crystal	space group	case	theory	remark	result
α-OsP$_{4}$	-	at 600 K	r2SCAN	-	lattice thermal conductivity 9.5 W/(m K); isotopically pure lattice thermal conductivity 9.6 W/(m K); lattice thermal conductivity in 100 nm grains 5.5 W/(m K); lattice thermal diffusivity 3.8 mm²/s; isochoric heat capacity 2.52 MJ/(m³ K); heat capacity weighted anharmonic linewidth percent of frequency 1.2
CuMnIn$_{2}$Te$_{4}$	I$\bar{4}$2m, tetragonal	at 300 K	r2SCAN+rVV10	metallic, and in good metals electrons carry most of the heat; the lattice part leaves out scattering by electrons, so may be too high	lattice thermal conductivity 1.6 W/(m K); isotopically pure lattice thermal conductivity 1.6 W/(m K); lattice thermal conductivity in 100 nm grains 1.2 W/(m K); lattice thermal diffusivity 1.3 mm²/s; isochoric heat capacity 1.26 MJ/(m³ K); heat capacity weighted anharmonic linewidth percent of frequency 2.5
Ho2MgSe4	Fd-3m	at 300 K	r2SCAN+rVV10	-	lattice thermal conductivity 5.2 W/(m K); isotopically pure lattice thermal conductivity 5.2 W/(m K); lattice thermal conductivity in 100 nm grains 2.5 W/(m K); lattice thermal diffusivity 3.6 mm²/s; isochoric heat capacity 1.45 MJ/(m³ K); heat capacity weighted anharmonic linewidth percent of frequency 1.3
ordered Ga$_{0.2}$Al$_{0.8}$Sb	Imm2, orthorhombic	at 600 K	r2SCAN+rVV10	-	lattice thermal conductivity (a) 17 W/(m K); lattice thermal conductivity (b) 14 W/(m K); lattice thermal conductivity (c) 16 W/(m K)
Mg$_{2}$NiF$_{6}$	P4$_{2}$/mnm, tetragonal	at 600 K	r2SCAN+U	-	lattice thermal conductivity 6.7 W/(m K); isotopically pure lattice thermal conductivity 6.7 W/(m K); lattice thermal conductivity in 100 nm grains 5.7 W/(m K); lattice thermal diffusivity 1.9 mm²/s; isochoric heat capacity 3.58 MJ/(m³ K); heat capacity weighted anharmonic linewidth percent of frequency 3.2
SrCu$_{2}$S$_{2}$	Pnma, orthorhombic	at 300 K	r2SCAN	-	lattice thermal conductivity 1.2 W/(m K); isotopically pure lattice thermal conductivity 1.2 W/(m K); lattice thermal conductivity in 100 nm grains 1.0 W/(m K); lattice thermal diffusivity 0.56 mm²/s; isochoric heat capacity 2.17 MJ/(m³ K); heat capacity weighted anharmonic linewidth percent of frequency 6.3
LuMoO$_{4}$	C2/c, monoclinic	at 600 K	r2SCAN+U	-	lattice thermal conductivity (a) 3.5 W/(m K); lattice thermal conductivity (b) 2.7 W/(m K); lattice thermal conductivity (c) 3.4 W/(m K)
Fe3BO6	Pnma	at 600 K	r2SCAN+U	-	lattice thermal conductivity 3.6 W/(m K); isotopically pure lattice thermal conductivity 3.6 W/(m K); lattice thermal conductivity in 100 nm grains 3.0 W/(m K); lattice thermal diffusivity 0.94 mm²/s; isochoric heat capacity 3.84 MJ/(m³ K); heat capacity weighted anharmonic linewidth percent of frequency 3.8
La$_{2}$FeGaO$_{6}$	P2$_{1}$/c, monoclinic	at 300 K	r2SCAN+U	-	lattice thermal conductivity (a) 5.4 W/(m K); lattice thermal conductivity (b) 4.4 W/(m K); lattice thermal conductivity (c) 4.7 W/(m K)
Bi$_{2}$CoRuO$_{8}$	Cmmm, orthorhombic	at 300 K	r2SCAN+U	-	lattice thermal conductivity 12 W/(m K); isotopically pure lattice thermal conductivity 12 W/(m K); lattice thermal conductivity in 100 nm grains 7.6 W/(m K); lattice thermal diffusivity 4.5 mm²/s; isochoric heat capacity 2.69 MJ/(m³ K); heat capacity weighted anharmonic linewidth percent of frequency 1.7
CuZnW$_{2}$O$_{8}$	P1, triclinic	at 600 K	r2SCAN	-	lattice thermal conductivity (a) 2.2 W/(m K); lattice thermal conductivity (b) 3.2 W/(m K); lattice thermal conductivity (c) 1.7 W/(m K)
CoRu	Pmma, orthorhombic	at 300 K	r2SCAN	metallic, and in good metals electrons carry most of the heat; the lattice part leaves out scattering by electrons, so may be too high	lattice thermal conductivity (a) 24 W/(m K); lattice thermal conductivity (b) 18 W/(m K); lattice thermal conductivity (c) 17 W/(m K)
Ba$_{2}$InSbO$_{6}$	Fm$\bar{3}$m, cubic	at 600 K	r2SCAN	-	lattice thermal conductivity 2.5 W/(m K); isotopically pure lattice thermal conductivity 2.5 W/(m K); lattice thermal conductivity in 100 nm grains 2.3 W/(m K); lattice thermal diffusivity 0.92 mm²/s; isochoric heat capacity 2.75 MJ/(m³ K); heat capacity weighted anharmonic linewidth percent of frequency 6.6
BaBiBO4	P21/m	at 300 K	r2SCAN	-	lattice thermal conductivity 2.4 W/(m K); isotopically pure lattice thermal conductivity 2.5 W/(m K); lattice thermal conductivity in 100 nm grains 1.9 W/(m K); lattice thermal diffusivity 1.2 mm²/s; isochoric heat capacity 2.01 MJ/(m³ K); heat capacity weighted anharmonic linewidth percent of frequency 2.6
Sr4CaTe5	I4/mmm	at 600 K	r2SCAN+rVV10	-	lattice thermal conductivity 3.4 W/(m K); isotopically pure lattice thermal conductivity 3.5 W/(m K); lattice thermal conductivity in 100 nm grains 2.6 W/(m K); lattice thermal diffusivity 3.0 mm²/s; isochoric heat capacity 1.14 MJ/(m³ K); heat capacity weighted anharmonic linewidth percent of frequency 3.5
Ca2HfSnN4	P2/m	at 300 K	r2SCAN	-	lattice thermal conductivity (a) 7.8 W/(m K); lattice thermal conductivity (b) 11 W/(m K); lattice thermal conductivity (c) 6.7 W/(m K)
Rb$_{2}$PbTh$_{2}$Te$_{6}$	C2/m, monoclinic	at 300 K	r2SCAN+rVV10	-	lattice thermal conductivity 0.91 W/(m K); isotopically pure lattice thermal conductivity 0.92 W/(m K); lattice thermal conductivity in 100 nm grains 0.70 W/(m K); lattice thermal diffusivity 0.95 mm²/s; isochoric heat capacity 0.96 MJ/(m³ K); heat capacity weighted anharmonic linewidth percent of frequency 2.6
phenacite-type Ge$_{3}$N$_{4}$	-	at 600 K	r2SCAN	-	lattice thermal conductivity (a) 18 W/(m K); lattice thermal conductivity (b) 18 W/(m K); lattice thermal conductivity (c) 48 W/(m K)
Sc$_{3}$MoO$_{6}$	R$\bar{3}$, rhombohedral	at 600 K	r2SCAN+U	-	lattice thermal conductivity (a) 6.0 W/(m K); lattice thermal conductivity (b) 6.0 W/(m K); lattice thermal conductivity (c) 6.2 W/(m K)
CaGa2P2	P63/mmc	at 300 K	r2SCAN	-	lattice thermal conductivity 9.8 W/(m K); isotopically pure lattice thermal conductivity 10 W/(m K); lattice thermal conductivity in 100 nm grains 6.0 W/(m K); lattice thermal diffusivity 5.4 mm²/s; isochoric heat capacity 1.80 MJ/(m³ K); heat capacity weighted anharmonic linewidth percent of frequency 0.88
SrSnSe$_{3}$	Pnma, orthorhombic	at 300 K	r2SCAN+rVV10	-	lattice thermal conductivity 1.7 W/(m K); isotopically pure lattice thermal conductivity 1.7 W/(m K); lattice thermal conductivity in 100 nm grains 1.4 W/(m K); lattice thermal diffusivity 1.1 mm²/s; isochoric heat capacity 1.55 MJ/(m³ K); heat capacity weighted anharmonic linewidth percent of frequency 2.0
weberite Sr$_{2}$Sb$_{2}$O$_{7}$	-	at 300 K	r2SCAN	-	lattice thermal conductivity 4.2 W/(m K); isotopically pure lattice thermal conductivity 4.2 W/(m K); lattice thermal conductivity in 100 nm grains 2.9 W/(m K); lattice thermal diffusivity 1.8 mm²/s; isochoric heat capacity 2.35 MJ/(m³ K); heat capacity weighted anharmonic linewidth percent of frequency 2.2
NiMnTeO$_{6}$	P4$_{2}$nm, tetragonal	at 300 K	r2SCAN+U	-	lattice thermal conductivity (a) 26 W/(m K); lattice thermal conductivity (b) 26 W/(m K); lattice thermal conductivity (c) 31 W/(m K)
GaO	Imm2, orthorhombic	at 300 K	r2SCAN	-	lattice thermal conductivity 33 W/(m K); isotopically pure lattice thermal conductivity 34 W/(m K); lattice thermal conductivity in 100 nm grains 17 W/(m K); lattice thermal diffusivity 16 mm²/s; isochoric heat capacity 2.11 MJ/(m³ K); heat capacity weighted anharmonic linewidth percent of frequency 0.77
Ba3ZnRu2O9	P-3m1	at 600 K	r2SCAN	-	lattice thermal conductivity (a) 2.4 W/(m K); lattice thermal conductivity (b) 2.4 W/(m K); lattice thermal conductivity (c) 2.2 W/(m K)
CsUO3Cl	P21/m	at 300 K	r2SCAN	-	lattice thermal conductivity (a) 0.61 W/(m K); lattice thermal conductivity (b) 2.1 W/(m K); lattice thermal conductivity (c) 0.41 W/(m K)
ordered Ge$_{0.75}$Si$_{0.25}$O$_{2}$	P3$_{2}$21, trigonal	at 300 K	r2SCAN	-	lattice thermal conductivity (a) 3.5 W/(m K); lattice thermal conductivity (b) 3.5 W/(m K); lattice thermal conductivity (c) 8.8 W/(m K)
Ca$_{4}$Hf$_{4}$O$_{11}$	Pm, monoclinic	at 300 K	r2SCAN	-	lattice thermal conductivity (a) 3.7 W/(m K); lattice thermal conductivity (b) 3.1 W/(m K); lattice thermal conductivity (c) 3.6 W/(m K)
HgZn2Te3	Cc	at 300 K	r2SCAN+rVV10	-	lattice thermal conductivity 1.7 W/(m K); isotopically pure lattice thermal conductivity 1.7 W/(m K); lattice thermal conductivity in 100 nm grains 0.98 W/(m K); lattice thermal diffusivity 1.3 mm²/s; isochoric heat capacity 1.34 MJ/(m³ K); heat capacity weighted anharmonic linewidth percent of frequency 2.4
ZnInAsSe	R3m, rhombohedral	at 600 K	r2SCAN+rVV10	-	lattice thermal conductivity (a) 4.2 W/(m K); lattice thermal conductivity (b) 4.2 W/(m K); lattice thermal conductivity (c) 4.5 W/(m K)
K2NiF4-type Ca$_{2}$SiO$_{4}$	-	at 600 K	r2SCAN	-	lattice thermal conductivity (a) 8.7 W/(m K); lattice thermal conductivity (b) 8.7 W/(m K); lattice thermal conductivity (c) 6.3 W/(m K)
LaMnO4	P21/c	at 300 K	r2SCAN+U	-	lattice thermal conductivity 2.1 W/(m K); isotopically pure lattice thermal conductivity 2.1 W/(m K); lattice thermal conductivity in 100 nm grains 1.8 W/(m K); lattice thermal diffusivity 0.91 mm²/s; isochoric heat capacity 2.32 MJ/(m³ K); heat capacity weighted anharmonic linewidth percent of frequency 3.2